{"compound": "HfTi2Fe3IrRh2Ga3", "space_group": "Cm", "method": "r2SCAN", "mean bond length at the Rh site for 14-fold coordination [Å]": 2.773, "mean bond length at the Ir site for 14-fold coordination [Å]": 2.768}